triclinic C11H20AuClN4O (space group P-1, No. 2) by r2SCAN+rVV10 → V_zz at the O nucleus 16.0 ×10²¹ V/m², O quadrupolar asymmetry parameter η_Q 0.98, magnitude of the O quadrupole coupling constant 9.91 MHz, highest-frequency O NQR line 2.63 MHz, V_zz at the Cl nucleus 2.26 ×10²¹ V/m², Cl quadrupolar asymmetry parameter η_Q 0.12
BaSrCa5 (space group C2/c) by r2SCAN → V_zz at the Ba nucleus -3.25 ×10²¹ V/m², Ba quadrupolar asymmetry parameter η_Q 0.40, magnitude of the Ba quadrupole coupling constant 18.5 MHz, highest-frequency Ba NQR line 9.52 MHz, V_zz at the Sr nucleus 0.85 ×10²¹ V/m², Sr quadrupolar asymmetry parameter η_Q 0.49
Ag2IrF7 (space group C2/c) by r2SCAN → V_zz at the Ag nucleus 5.10 ×10²¹ V/m², Ag quadrupolar asymmetry parameter η_Q 0.82
orthorhombic BaZnSb2 (space group Pnma, No. 62) by r2SCAN+rVV10 → V_zz at the Ba nucleus -0.99 ×10²¹ V/m², Ba quadrupolar asymmetry parameter η_Q 0.51, magnitude of the Ba quadrupole coupling constant 5.63 MHz, highest-frequency Ba NQR line 2.94 MHz, V_zz at the Zn nucleus -1.19 ×10²¹ V/m², Zn quadrupolar asymmetry parameter η_Q 0.68
monoclinic Cr2Ni5Rh2 (space group C2/m, No. 12) by r2SCAN → V_zz at the Cr nucleus 1.57 ×10²¹ V/m², Cr quadrupolar asymmetry parameter η_Q 0.67, magnitude of the Cr quadrupole coupling constant 5.71 MHz, highest-frequency Cr NQR line 3.06 MHz, V_zz at the Rh nucleus -2.05 ×10²¹ V/m², Rh quadrupolar asymmetry parameter η_Q 0.98
tetragonal SrLaCo2Si2 (space group P4mm, No. 99) by r2SCAN → V_zz at the Sr nucleus -4.49 ×10²¹ V/m², Sr quadrupolar asymmetry parameter η_Q 0.00, magnitude of the Sr quadrupole coupling constant 33.1 MHz, highest-frequency Sr NQR line 5.52 MHz, V_zz at the La nucleus -8.06 ×10²¹ V/m², La quadrupolar asymmetry parameter η_Q 0.00
orthorhombic Fe5NiPt6 (space group Cmmm, No. 65) by r2SCAN → V_zz at the Ni nucleus 1.09 ×10²¹ V/m², Ni quadrupolar asymmetry parameter η_Q 0.75, magnitude of the Ni quadrupole coupling constant 4.26 MHz, highest-frequency Ni NQR line 2.32 MHz
orthorhombic Pd5AgGe2 (space group Immm, No. 71) by r2SCAN → V_zz at the Ag nucleus 3.22 ×10²¹ V/m², Ag quadrupolar asymmetry parameter η_Q 0.21, V_zz at the Ge nucleus 12.4 ×10²¹ V/m², Ge quadrupolar asymmetry parameter η_Q 0.37, magnitude of the Ge quadrupole coupling constant 58.7 MHz, highest-frequency Ge NQR line 9.67 MHz
Sr2LaGaO5 (space group Fmmm) by r2SCAN → V_zz at the La nucleus -10.8 ×10²¹ V/m², La quadrupolar asymmetry parameter η_Q 0.37, magnitude of the La quadrupole coupling constant 53.9 MHz, highest-frequency La NQR line 11.4 MHz, V_zz at the Ga nucleus -4.53 ×10²¹ V/m², Ga quadrupolar asymmetry parameter η_Q 0.12
orthorhombic Ba2MgAlTe5 (space group Cmc21, No. 36) by r2SCAN+rVV10 → V_zz at the Mg nucleus 0.56 ×10²¹ V/m², Mg quadrupolar asymmetry parameter η_Q 0.14, magnitude of the Mg quadrupole coupling constant 2.69 MHz, highest-frequency Mg NQR line 0.803 MHz, V_zz at the Al nucleus -0.90 ×10²¹ V/m², Al quadrupolar asymmetry parameter η_Q 0.35
monoclinic C15H16N2O (space group Cc, No. 9) by r2SCAN+rVV10 → V_zz at the O nucleus -13.5 ×10²¹ V/m², O quadrupolar asymmetry parameter η_Q 0.50, magnitude of the O quadrupole coupling constant 8.34 MHz, highest-frequency O NQR line 2.40 MHz
tetragonal FeZn2Al (space group I4/mmm, No. 139) by r2SCAN → V_zz at the Fe nucleus -1.54 ×10²¹ V/m², Fe quadrupolar asymmetry parameter η_Q 0.00, V_zz at the Zn nucleus -1.93 ×10²¹ V/m², Zn quadrupolar asymmetry parameter η_Q 0.00, magnitude of the Zn quadrupole coupling constant 5.70 MHz, highest-frequency Zn NQR line 1.71 MHz